Computed values

ordered In0.5Al0.5N, (11-20) film, about 8 Å thick (on the ordered crystal's own axes), with Y for the outermost In by PBE → calculated minimum direct band gap 1.611 eV
ordered Sn0.1Ge0.1Si0.8C (space group No. 6) by PBEsol → ρ_calc 4.021 g/cm3, mean nearest-neighbour distance 1.901 Å, a-axis lattice constant 5.452 Å, b lattice parameter 3.145 Å, cell length c 13.04 Å, angle between the a and c axes of the conventional cell 98.01 deg